We ran r2SCAN+rVV10 with HSE06 band edges on indium on the bismuth site in BiInTe2 [R3m] (in the growth limit that most favours this defect) (remark: further charges may be stable; The perfect crystal gains by a distortion that a defect or a carrier set off in another calculation, so it is probably unstable at 0 K, and these numbers are for the undistorted form) and found that its energy of defect formation with the Fermi level at the gap centre is 0.01 eV.